## CaMgGa$_3$ [I-4m2]
DFT (r2SCAN) results
net magnetic moment μ: 0.00 Bohr magnetons per atom